Q: What does r²SCAN give for hexagonal La3LuO6 [P-6m2, no. 187]?
A: The theoretical density is 6.50 g/cm³, the energy relative to competing phases is 178 meV atom⁻¹ and the energy of cohesion is 6.87 eV atom⁻¹.

Q: What does r²SCAN give for SnSi5 [P2/m]?
A: The theoretical density is 3.18 g/cm³, the energy of cohesion is 4.38 eV atom⁻¹ and the density of states at the Fermi level is 0.072 per eV per atom.